At the ωB97X-D3(BJ) level, the gas-phase reaction CrO2Cl2 + CH3CH(CH3)OH → CrO2(CH3CH(CH3)O)Cl + HCl shows a Cr-O distance (new bond, first product) of 1.71 Å, a Mayer bond order of the first product's new chromium–oxygen bond of 1.05, a first product's Hirshfeld charge on chromium of 0.73 e, an interatomic distance R(H-Cl) of the newly created bond in the second product of 1.28 Å and a Mayer bond order (MBO) of the newly formed H–Cl bond in the second product of 0.99.